Simulation summary

| compound | symmetry | system | method | average volume per atom [Å³ per atom] |
|---|---|---|---|---|
| NaLiTa2O6 | R3 | [0001] axis strained uniaxially by +1.5% | PBE | 11.8 |
| MoHfP2 | P-3m1 | - | LDA | 15.3 |